Calculated properties

According to DFT-PBEsol, La1 Pd1 Se1(10-11) surface [P63/mmc] has a surface energy of 0.8 J/m².
At the r2SCAN+U+rVV10 level, Cu1 O6 Pd1 Si2 [Pmna] shows a shear modulus of 33 GPa and a Young's modulus of 83 GPa.
According to G0W0 with spin-orbit coupling, Hg1 Na2 Po2 Sr2 Te1 [R-3m] has a calculated band gap of 1.8 eV.
At the DFT-HSE06 level, TlInWO6 [P321] shows a formation energy of -1.5 eV per atom.
At the r2SCAN+rVV10 level, Hg4 S2 Se1 Te1 [I-42m] shows an elongation of the equilibrium shape of 1, a flatness of the equilibrium shape of 1.24, a share of the equilibrium shape on its main form of face of 41 %, a mean surface energy of the equilibrium shape of 0.29 J/m², a formation energy of a 5 nm particle of -0.113 eV per atom and a sphericity of the equilibrium shape of 0.94.
According to r2SCAN+rVV10, Hg2GeTe4 [I-4] has a density of 7.17 g/cm³, an energy above competing phases of -17 meV/atom and a cohesive energy of 2.35 eV/atom.
According to r2SCAN+rVV10, Ga2Al2GeSb2Te [P222] has a formation energy of -0.2 eV per atom.
At the DFT-r2SCAN level, O at an interstitial site in Si1 Ta2 [I4/mcm] shows a binding energy of one added O atom of 2.23 eV, a volume that one added O atom takes up of 8.1 Å³ and a change of the cell's net moment with one O atom added of 0.00 μB.
According to G0W0 from r2SCAN, As2 Ge1 O7 [C2] has a calculated band gap by G0W0 of 5.55 eV.
At the DFT-r2SCAN level, Cl4 Hg1 Li2 [Fd-3m] shows a magnetic moment of 0.0 μB per atom.
According to DFT-r2SCAN, Cu6 K1 O8 [I4/mmm] has a formation energy of -0.7 eV per atom.
At the an optimally tuned hybrid with spin-orbit coupling level, Cd2Zn2Te3Se [C2] shows a calculated band gap of 1.9 eV.
At the DFT-r2SCAN level, InAs3O9 [P-6c2] shows a volume of 17 Å³ per atom.
According to DFT-HSE06, Al7 Na2 P9 Zn2 [P3m1] has a calculated least direct gap of 1.78 eV.
At the r2SCAN+rVV10 level, Be1 In1 Li1 Mg1 Te4 [I-4] shows a magnetic moment of 0.0 μB per atom.
At the r2SCAN+rVV10 level, Mg1 Sb4 Sc4 Te1 [Immm] shows a volume of 25 Å³ per atom.